DFT results

- InGaZnO$_{4}$ in the amorphous phase, Zn atom (neighbours O at 2.07, 2.08, 2.11, 2.16 and 2.16 Å; nearest metal Zn at 2.71 Å; 3.2 Å from the defect) at interstitial H (charge +1; as a hydroxyl; nearest metals Zn at 2.4 Å, In at 2.7 Å, In at 2.9 Å, Zn at 2.9 Å and In at 2.9 Å): HSE06 on r²SCAN geometries (remark: such values missed their lab check; a learned potential made the glass; includes a lasting rearrangement of the glass) ⁶⁷Zn quadrupole coupling C_Q (eQV_zz/h) 8.7 MHz, electric field gradient asymmetry parameter 0.36